[optB88-vdW//r2SCAN+rVV10] OH-terminated amorphous TiO2 (4.1 OH nm⁻²), reaction O-H* + Ru(EtCp)2 → O-Ru(EtCp)* + EtCpH (Ru(EtCp)2 = bis(ethylcyclopentadienyl)ruthenium) at a full inhibitor layer of 3-hexyne (bound by hexyne + H* → C6H11*; 2.7 per nm²), less one molecule per cell,, 1.46 nm² supercell (remark: not checked against measurements; one patch of a glass that a learned potential made; the separated products may be too high): reaction energy from the separated reactants to the separated products = 1.14 eV